Calculated properties

monoclinic (P21/c) HfO2 with Lu on 3.12% of the cation sites and Ta on 3.12% of the cation sites, stress-free, one quasi-random Hf30LuTaO64 cell
functional: r2SCAN meta-GGA
mean strain-clamped static permittivity, electronic plus ionic: 17.9
smallest eigenvalue of the static ε$_r$ tensor at zero strain change: 14.7
intermediate principal clamped static permittivity ε^S: 18.5
highest principal component of the static clamped-strain permittivity: 20.4

indium–cesium neutral-atom pair in isolation, lowest electronic state found, relative to the separate atoms
functional: scalar-relativistic r2SCAN
remark: not checked against measurements
interaction potential at an internuclear distance of 1.4 Å: 63.49 eV
interaction potential at an internuclear distance of 1.5 Å: 44.74 eV
interaction potential at an internuclear distance of 1.6 Å: 31.76 eV
interaction potential at an internuclear distance of 1.8 Å: 16.13 eV
interaction potential at an internuclear distance of 2 Å: 8.140 eV
interaction potential at an internuclear distance of 2.2 Å: 3.954 eV